Relaxed structures from a DFT study of Se on Sb's site in Al2SbAs (P-4m2)

They can include metastable forms and reference structures, such as a clean host or a free molecule. Learned potentials proposed many of the starting structures, and made any amorphous part.

A periodic cell (Al24As12Sb11Se, charge +1), relaxed in r2SCAN+rVV10:
48
Lattice="-4.1789 -8.3578 -5.9181 4.1789 -8.3578 5.9181 -8.3578 4.1789 5.9181" pbc="T T T"
As -6.259 -6.301 -2.984
Al -2.098 -12.511 -1.613
Al -6.264 -8.363 -1.591
Al -2.1 -8.363 -1.581
Al -6.277 -4.189 -1.626
Al -2.12 -4.198 -1.618
Sb -4.173 -12.527 0.004
Sb -4.187 -8.369 0.025
Sb -8.377 -4.187 0.001
Sb -4.201 -4.185 -0.001
Al -0.009 -2.054 1.547
Al -0.009 -14.662 1.551
Al -4.186 -10.46 1.621
Al 0.016 -10.447 1.615
Al -8.348 -6.276 1.593
Al -4.174 -6.271 1.601
Al 0.016 -6.267 1.616
Al -8.351 -2.089 1.587
Al -4.189 -2.097 1.594
As -10.461 -6.237 2.922
As -10.464 -2.124 2.926
As -2.076 -2.06 2.924
As -6.295 -10.456 2.988
As -2.079 -10.451 2.961
As -6.265 -6.268 2.959
As -2.077 -6.267 2.959
As -6.273 -2.094 2.958
Al -6.306 -12.532 4.348
Al -2.049 -8.358 4.311
Al -6.243 -8.35 4.319
Al -6.266 -4.181 4.316
Al -2.063 -4.167 4.292
Al -6.27 -0.006 4.311
Al 2.129 -8.353 4.361
Sb -8.346 -8.368 5.906
Sb -4.145 -8.36 5.915
Sb -8.35 -4.178 5.924
Sb -4.16 -4.168 5.891
Sb -8.367 0.009 5.9
Sb -4.183 -0.003 5.914
Sb 0.032 -8.344 5.952
Al -4.172 -6.257 7.485
Al -0.018 -6.241 7.533
Al -4.174 -2.094 7.499
As -6.229 -6.256 8.899
As -2.123 -6.253 8.904
As -6.229 -2.095 8.905
Se -4.176 -4.179 11.83

A periodic cell (Al24As12Sb11Se, charge -1), relaxed in r2SCAN+rVV10:
48
Lattice="-4.1789 -8.3578 -5.9181 4.1789 -8.3578 5.9181 -8.3578 4.1789 5.9181" pbc="T T T"
Se -4.14 -8.332 -5.375
Al -4.148 -6.277 -4.13
As -6.292 -6.248 -2.9
Al -6.272 -8.345 -1.567
Al -2.038 -12.555 -1.548
Al -2.059 -8.351 -1.538
Al -6.43 -4.163 -1.527
Al -2.114 -4.153 -1.539
Sb -8.717 -4.17 -0.156
Sb -4.148 -12.553 0.039
Sb -4.174 -8.362 0.036
Sb -4.26 -4.162 0.018
Sb 0.007 -4.063 0.035
Al -8.387 -6.192 1.523
Al -8.384 -2.138 1.51
Al -4.153 -2.016 1.539
Al -4.167 -10.458 1.638
Al 0.019 -10.499 1.609
Al -4.176 -6.256 1.62
Al 0.024 -6.209 1.615
Al 0.031 -2.046 1.766
As -6.296 -6.252 2.939
As -6.28 -2.095 2.899
As -2.063 -10.457 2.982
As -6.289 -10.426 2.951
As -10.382 -6.271 3.04
As -2.067 -6.27 2.976
As -10.384 -2.068 3.043
As -2.108 -2.093 3.008
Al -6.981 -12.568 4.105
Al 2.808 -8.383 4.099
Al -6.219 -8.357 4.293
Al -6.25 -4.165 4.298
Al -6.299 -0.01 4.264
Al -1.891 -8.369 4.352
Al -2.072 -4.194 4.357
Sb 0.392 -8.368 5.753
Sb -4.079 -8.377 5.85
Sb -4.181 -4.181 5.936
Sb -4.218 0.028 5.889
Sb -8.288 -8.459 5.956
Sb -8.317 -4.166 5.966
Al 0.043 -6.372 7.458
Al -4.164 -6.328 7.483
Al -4.18 -2.045 7.496
As -2.075 -6.328 8.817
As -6.234 -6.327 8.865
As -6.236 -2.04 8.882

A periodic cell (Al48As24Sb23Se, charge +1), relaxed in r2SCAN+rVV10:
96
Lattice="0 8.3578 11.8363 8.3578 -12.5367 0 8.3578 12.5367 0" pbc="T T T"
Se 8.356 -12.533 0.002
Sb 8.354 -4.201 -0.001
Sb 4.146 0.005 0.009
Sb 8.355 0.005 0
Sb 12.567 0.003 0.009
Sb 8.357 4.208 0.004
Sb 12.532 4.182 0
Al 8.355 -10.491 1.571
Al 8.356 -6.298 1.595
Al 4.184 -2.091 1.594
Al 8.355 -2.098 1.588
Al 12.527 -2.091 1.595
Al 4.185 2.1 1.597
Al 8.355 2.107 1.598
Al 12.526 2.097 1.598
Al 4.177 6.273 1.593
Al 8.355 6.306 1.6
Al 12.534 6.272 1.593
Al 8.355 10.495 1.563
As 2.076 2.052 2.938
As 14.634 2.054 2.939
As 6.278 10.485 2.932
As 10.431 10.485 2.931
As 6.267 -6.274 2.951
As 10.444 -6.274 2.952
As 6.267 -2.086 2.956
As 10.443 -2.085 2.957
As 6.264 2.099 2.968
As 10.446 2.1 2.968
As 6.265 6.282 2.956
As 10.445 6.283 2.955
Al 6.268 -4.18 4.313
Al 10.442 -4.18 4.313
Al 2.089 -0.005 4.349
Al 6.267 0.002 4.323
Al 10.442 0.003 4.323
Al 14.62 -0.004 4.349
Al 2.07 4.17 4.304
Al 6.262 4.196 4.33
Al 10.445 4.197 4.33
Al 14.64 4.171 4.306
Al 6.284 8.375 4.306
Al 10.425 8.375 4.306
Sb 8.356 -4.174 5.907
Sb 4.19 -0.011 5.933
Sb 8.355 0.005 5.918
Sb 12.52 -0.01 5.932
Sb 4.157 4.181 5.915
Sb 8.354 4.185 5.921
Sb 12.551 4.18 5.913
Sb 4.182 8.372 5.897
Sb 8.355 8.371 5.919
Sb 12.528 8.373 5.896
Sb 8.355 12.537 5.934
Sb 8.357 16.713 5.918
Al 8.354 -6.259 7.498
Al 8.356 -2.089 7.501
Al 4.177 2.091 7.513
Al 8.356 2.093 7.512
Al 12.534 2.091 7.513
Al 4.17 6.289 7.508
Al 8.356 6.277 7.511
Al 12.542 6.289 7.507
Al 4.168 10.431 7.531
Al 8.357 10.448 7.526
Al 12.545 10.431 7.532
Al 8.355 14.632 7.52
As 6.298 -2.103 8.906
As 10.414 -2.103 8.906
As 6.266 2.092 8.875
As 10.444 2.092 8.875
As 2.061 6.289 8.895
As 6.26 6.27 8.873
As 10.451 6.271 8.874
As 14.648 6.289 8.896
As 6.261 10.451 8.885
As 10.45 10.451 8.886
As 6.264 14.632 8.878
As 10.445 14.633 8.877
Al 6.258 0.009 10.241
Al 10.453 0.008 10.24
Al 2.096 4.181 10.237
Al 6.266 4.18 10.239
Al 10.442 4.18 10.239
Al 14.614 4.181 10.238
Al 6.252 8.359 10.235
Al 10.458 8.359 10.236
Al 6.269 12.544 10.244
Al 10.443 12.544 10.244
Al 2.048 8.359 10.273
Al 14.665 8.36 10.274
Sb 8.356 -0.045 11.822
Sb 4.179 4.182 11.835
Sb 12.531 4.183 11.834
Sb 4.18 12.542 11.835
Sb 8.357 16.764 11.819

A periodic cell (Al24As12Sb11Se, charge +1), relaxed in HSE06:
48
Lattice="-4.1789 -8.3578 -5.9181 4.1789 -8.3578 5.9181 -8.3578 4.1789 5.9181" pbc="T T T"
As -6.26 -6.3 -2.983
Al -2.099 -12.513 -1.605
Al -6.266 -8.364 -1.586
Al -2.098 -8.364 -1.575
Al -6.274 -4.19 -1.618
Al -2.119 -4.199 -1.613
Sb -4.176 -12.526 0.004
Sb -4.188 -8.367 0.022
Sb -8.381 -4.189 -0.002
Sb -4.197 -4.186 -0.002
Al -0.005 -2.059 1.546
Al -0.008 -14.652 1.553
Al -4.184 -10.456 1.615
Al 0.012 -10.447 1.61
Al -8.349 -6.276 1.589
Al -4.175 -6.27 1.596
Al 0.015 -6.27 1.609
Al -8.351 -2.09 1.581
Al -4.186 -2.097 1.589
As -10.46 -6.239 2.926
As -10.463 -2.126 2.928
As -2.073 -2.062 2.925
As -6.295 -10.46 2.988
As -2.081 -10.45 2.964
As -6.266 -6.268 2.96
As -2.076 -6.265 2.957
As -6.271 -2.092 2.957
Al -6.242 -8.351 4.321
Al -2.052 -8.355 4.316
Al -6.264 -4.179 4.319
Al -2.065 -4.168 4.299
Al -6.269 -0.006 4.317
Al -6.304 -12.535 4.353
Al 2.123 -8.353 4.357
Sb -8.345 -8.368 5.901
Sb -4.147 -8.358 5.916
Se 4.177 -8.353 5.914
Sb 0.035 -8.348 5.947
Sb -8.348 -4.181 5.922
Sb -4.161 -4.168 5.894
Sb -8.369 0.01 5.9
Sb -4.183 0 5.914
Al -4.172 -6.256 7.485
Al -0.016 -6.244 7.524
Al -4.173 -2.092 7.495
As -6.233 -6.258 8.901
As -2.12 -6.253 8.904
As -6.23 -2.093 8.905

A periodic cell (Al24As12Sb11Se, charge -1), relaxed in HSE06:
48
Lattice="-4.1789 -8.3578 -5.9181 4.1789 -8.3578 5.9181 -8.3578 4.1789 5.9181" pbc="T T T"
Se -4.136 -8.33 -5.373
Al -4.148 -6.269 -4.128
As -6.289 -6.245 -2.891
Al -6.277 -8.349 -1.565
Al -2.042 -12.556 -1.548
Al -2.051 -8.346 -1.536
Al -6.433 -4.16 -1.518
Al -2.114 -4.15 -1.539
Sb -8.723 -4.171 -0.156
Sb -4.147 -12.547 0.041
Sb -4.17 -8.355 0.027
Sb -4.257 -4.174 0.021
Sb 0.004 -4.064 0.037
Al -8.393 -6.191 1.515
Al -8.382 -2.144 1.509
Al -4.152 -2.016 1.535
Al 0.018 -10.499 1.606
Al -4.166 -10.445 1.63
Al -4.178 -6.259 1.624
Al 0.026 -6.21 1.613
Al 0.027 -2.046 1.771
As -6.283 -10.423 2.948
As -6.304 -6.252 2.936
As -6.277 -2.091 2.9
As -2.066 -10.462 2.978
As -10.382 -6.269 3.043
As -2.064 -6.264 2.978
As -10.378 -2.066 3.042
As -2.112 -2.1 3.012
Al -6.977 -12.568 4.089
Al 2.817 -8.379 4.104
Al -6.216 -8.354 4.295
Al -1.897 -8.37 4.347
Al -6.252 -4.163 4.299
Al -6.3 -0.007 4.272
Al -2.078 -4.193 4.37
Sb 0.376 -8.37 5.754
Sb -8.288 -8.453 5.948
Sb -4.075 -8.387 5.853
Sb -4.187 -4.189 5.943
Sb -4.218 0.022 5.892
Sb -8.309 -4.172 5.968
Al 0.052 -6.366 7.455
Al -4.168 -6.337 7.481
Al -4.174 -2.047 7.493
As -2.071 -6.332 8.804
As -6.238 -6.321 8.864
As -6.231 -2.046 8.878

A periodic cell (Al24As12Sb11Se, net moment 1 μB), relaxed in HSE06:
48
Lattice="-4.1789 -8.3578 -5.9181 4.1789 -8.3578 5.9181 -8.3578 4.1789 5.9181" pbc="T T T"
As -6.244 -6.3 -2.973
Al -2.088 -12.511 -1.601
Al -6.249 -8.363 -1.579
Al -2.087 -8.363 -1.57
Al -6.256 -4.19 -1.613
Al -2.105 -4.201 -1.61
Sb -4.161 -12.525 0.018
Sb -8.35 -8.359 0.004
Sb -4.175 -8.368 0.036
Se -12.528 -4.177 0.005
Sb -8.364 -4.189 0.007
Sb -4.18 -4.187 0.01
Al 0.004 -14.651 1.563
Al -4.175 -10.458 1.635
Al 0.024 -10.445 1.629
Al -8.34 -6.276 1.602
Al -4.161 -6.27 1.611
Al 0.026 -6.268 1.627
Al -8.339 -2.091 1.594
Al -4.173 -2.096 1.602
Al 0.006 -2.063 1.56
As -10.451 -6.236 2.937
As -10.452 -2.127 2.937
As -2.06 -2.061 2.937
As -6.289 -10.459 3.001
As -2.069 -10.449 2.976
As -6.256 -6.266 2.968
As -2.064 -6.265 2.972
As -6.26 -2.095 2.965
Al -2.042 -8.355 4.326
Al -6.239 -8.348 4.33
Al -6.257 -4.18 4.328
Al -2.048 -4.166 4.308
Al -6.26 -0.009 4.323
Al -6.296 -12.534 4.365
Al 2.131 -8.352 4.368
Sb -8.338 -8.362 5.917
Sb -4.142 -8.357 5.925
Sb -8.339 -4.179 5.937
Sb -4.151 -4.166 5.902
Sb -8.356 0.007 5.911
Sb 0.041 -8.343 5.961
Al -4.164 -6.255 7.498
Al -0.006 -6.242 7.545
Al -4.166 -2.092 7.51
As -6.219 -6.256 8.916
As -2.115 -6.253 8.916
As -6.22 -2.095 8.921

A periodic cell (Al24As12Sb11Se, charge +1), relaxed in DD-RSH-CAM:
48
Lattice="-4.1789 -8.3578 -5.9181 4.1789 -8.3578 5.9181 -8.3578 4.1789 5.9181" pbc="T T T"
As -6.26 -6.301 -2.984
Al -2.098 -12.511 -1.605
Al -6.265 -8.363 -1.582
Al -2.099 -8.363 -1.573
Al -6.276 -4.19 -1.617
Al -2.119 -4.199 -1.61
Sb -4.172 -12.527 0.002
Sb -4.187 -8.369 0.023
Sb -8.377 -4.187 0.001
Sb -4.2 -4.185 -0.002
Al -0.01 -14.661 1.543
Al -0.01 -2.054 1.54
Al -4.185 -10.46 1.613
Al 0.016 -10.448 1.607
Al -8.348 -6.277 1.586
Al -4.174 -6.271 1.591
Al 0.014 -6.266 1.608
Al -8.351 -2.089 1.579
Al -4.189 -2.097 1.585
As -10.462 -6.237 2.924
As -10.464 -2.124 2.926
As -2.076 -2.06 2.926
As -6.295 -10.457 2.988
As -2.079 -10.451 2.963
As -6.263 -6.267 2.96
As -2.078 -6.267 2.96
As -6.272 -2.095 2.958
Al -2.05 -8.358 4.32
Al -6.244 -8.35 4.326
Al -6.265 -4.181 4.324
Al -2.062 -4.167 4.3
Al -6.27 -0.006 4.318
Al -6.305 -12.532 4.357
Al 2.13 -8.353 4.369
Sb -8.346 -8.368 5.905
Sb -4.147 -8.36 5.915
Sb -8.349 -4.178 5.924
Sb -4.16 -4.168 5.892
Sb -8.366 0.01 5.899
Sb -4.185 -0.002 5.914
Sb 0.033 -8.345 5.95
Al -4.172 -6.257 7.479
Al -0.018 -6.241 7.523
Al -4.175 -2.093 7.492
As -6.23 -6.255 8.901
As -2.122 -6.253 8.904
As -6.23 -2.096 8.905
Se -4.175 -4.18 11.83

A periodic cell (Al24As12Sb11Se, charge -1), relaxed in DD-RSH-CAM:
48
Lattice="-4.1789 -8.3578 -5.9181 4.1789 -8.3578 5.9181 -8.3578 4.1789 5.9181" pbc="T T T"
Se -4.136 -8.33 -5.378
Al -4.148 -6.274 -4.131
As -6.288 -6.245 -2.892
Al -6.278 -8.349 -1.566
Al -2.042 -12.555 -1.548
Al -2.051 -8.347 -1.537
Al -6.436 -4.161 -1.518
Al -2.115 -4.152 -1.538
Sb -8.729 -4.17 -0.159
Sb -4.147 -12.548 0.042
Sb -4.17 -8.356 0.027
Sb -4.26 -4.173 0.021
Sb 0.005 -4.061 0.036
Al -8.393 -6.189 1.514
Al -8.383 -2.145 1.508
Al -4.153 -2.014 1.535
Al 0.018 -10.5 1.607
Al -4.166 -10.446 1.633
Al -4.178 -6.259 1.625
Al 0.026 -6.209 1.614
Al 0.027 -2.041 1.768
As -6.305 -6.252 2.936
As -6.278 -2.091 2.898
As -2.066 -10.462 2.979
As -6.284 -10.424 2.952
As -10.382 -6.269 3.041
As -2.064 -6.265 2.979
As -10.378 -2.066 3.041
As -2.112 -2.099 3.01
Al -6.976 -12.569 4.092
Al 2.817 -8.379 4.107
Al -6.214 -8.353 4.294
Al -1.894 -8.371 4.347
Al -6.252 -4.163 4.297
Al -6.3 -0.008 4.271
Al -2.078 -4.192 4.368
Sb 0.382 -8.37 5.752
Sb -8.286 -8.455 5.948
Sb -4.073 -8.386 5.854
Sb -4.187 -4.189 5.944
Sb -4.218 0.023 5.892
Sb -8.308 -4.172 5.969
Al 0.051 -6.367 7.456
Al -4.168 -6.336 7.484
Al -4.174 -2.047 7.494
As -2.07 -6.331 8.806
As -6.238 -6.321 8.867
As -6.231 -2.047 8.881

A periodic cell (Al24As12Sb11Se, net moment 1 μB), relaxed in DD-RSH-CAM:
48
Lattice="-4.1789 -8.3578 -5.9181 4.1789 -8.3578 5.9181 -8.3578 4.1789 5.9181" pbc="T T T"
As -6.243 -6.303 -2.973
Al -2.091 -12.507 -1.599
Al -6.25 -8.363 -1.572
Al -2.085 -8.363 -1.565
Al -6.261 -4.191 -1.612
Al -2.106 -4.202 -1.609
Sb -4.164 -12.526 0.018
Sb -8.355 -8.357 0.004
Sb -4.173 -8.369 0.037
Se -12.525 -4.176 0.01
Sb -8.37 -4.189 -0.001
Sb -4.184 -4.183 0.007
Al 0.005 -14.652 1.557
Al -4.176 -10.459 1.634
Al 0.026 -10.446 1.628
Al -8.338 -6.272 1.595
Al -4.162 -6.267 1.607
Al 0.029 -6.269 1.627
Al -8.339 -2.096 1.589
Al -4.173 -2.096 1.6
Al 0.006 -2.063 1.552
As -10.45 -6.234 2.934
As -10.451 -2.129 2.936
As -2.059 -2.059 2.937
As -6.29 -10.458 3.001
As -2.069 -10.448 2.977
As -6.256 -6.266 2.969
As -2.066 -6.266 2.972
As -6.261 -2.095 2.965
Al -2.037 -8.355 4.33
Al -6.238 -8.349 4.334
Al -6.259 -4.18 4.331
Al -2.048 -4.165 4.308
Al -6.262 -0.008 4.324
Al -6.304 -12.533 4.371
Al 2.145 -8.35 4.377
Sb -8.34 -8.36 5.914
Sb -4.139 -8.361 5.925
Sb -8.338 -4.179 5.94
Sb -4.15 -4.17 5.9
Sb -8.358 0.002 5.911
Sb 0.046 -8.344 5.963
Al -4.164 -6.256 7.496
Al -0.006 -6.241 7.544
Al -4.166 -2.094 7.504
As -6.218 -6.253 8.92
As -2.115 -6.252 8.917
As -6.217 -2.093 8.924
